Simulation summary

| Compound | Symmetry | System | Functional | Ionization energy [eV] |
|---|---|---|---|---|
| GaAl3P3As | P3m1 | (11-20) surface, 3.9 Å film | LDA | 5.98 |